DFT results

* gaseous Ge(SiMe3)Cl3, name: trichloro(trimethylsilyl)germane: ωB97X-D3(BJ) zero-point vibrational energy (ZPVE) 3.180 eV
* a shorted capacitor of polar (Pca21) Hf0.5Zr0.5O2 (001) between W(110) electrodes, 8 cation planes thick, ordered alloy, bcc W strained to fit the film, abrupt single-domain model, polarization counted from cubic fluorite, with 1/2 O added and 1/2 H added for each outermost cation at its top interface, polarized toward the top interface, planes counted from the interface that the polarization points away from: r²SCAN+rVV10 (remark: not checked against measurements) polar cation–anion off-centring along the film normal in cation layer 2 0.28 Å, polar cation–anion off-centring along the film normal in cation layer 3 0.29 Å, polar cation–anion off-centring along the film normal in cation layer 4 0.29 Å, polar cation–anion off-centring along the film normal in cation layer 5 0.30 Å, polar cation–anion off-centring along the film normal in cation layer 6 0.29 Å, polar cation–anion off-centring along the film normal in cation layer 7 0.30 Å